When the potassium aluminum silicide KAlSi (space group P6̄m2) is calculated with PET-MAD-S 1.6 (machine-learned potential), the K_0 is 38 GPa.
We ran PBEsol on GaAl2B2N5 (space group Imm2) and found that its K_0 is 248 GPa.
We ran HSE06 on RbCdBiBr₃Cl₃ (space group P1) and found that its K_0 is 12 GPa.
When GaAl₅PAs₅ (space group P3m1) is calculated with PET-OMAD-S (machine-learned potential), the K_0 is 70 GPa.
We ran PBEsol on ordered RbKSe₀.₅S₀.₅ (space group Pmn2₁) and found that its K_0 is 19 GPa.
When the Ir-Rh-Pt compound IrRh₂Pt (space group I4̄m2) is calculated with SevenNet-l3i5 (machine-learned potential), the K_0 is 293 GPa.
We ran PBEsol on Rb₃WO₃F₃ (space group R3) and found that its K_0 is 32 GPa.
When ZnGa₂Se₂Te₂ (space group P1) is calculated with PET-MAD-S 1.6+D3(BJ) (machine-learned potential), the K_0 is 40 GPa.
When Hg7SeTe6 (space group R3m) is calculated with Stillinger-Weber (force field), the K_0 is 43 GPa.
When the Sc-Ru-Ni compound Sc₂RuNi (space group Fm3̄m) is calculated with r2SCAN, the K_0 is 137 GPa.
We ran HSE06 on the palladium iridium silicide PdIr₇Si₄ (space group I4̄2m) and found that its K_0 is 269 GPa.
When the thallium potassium indium chloride TlK₂InCl₄ (space group P2/m) is calculated with PBEsol, the K_0 is 21 GPa.
We ran MACE-MPA-0 (machine-learned potential) on La3Zn2 (space group I4/mmm) and found that its K_0 is 36 GPa.
When La4Ni3Ir (space group Pm) is calculated with PBEsol, the K_0 is 38 GPa.
We ran HSE06 on the Ti-Mo-V compound TiMo₂V (space group F4̄3m) and found that its K_0 is 220 GPa.
When the titanium molybdenum tantalum silicide TiMo₂TaSi₄ (space group Pmm2) is calculated with HSE06, the K_0 is 196 GPa.